Simulation summary

GGA-PBEsol predicts that In₂SeBr₆ [I4/m] has a theoretical E_g of 1.22 eV.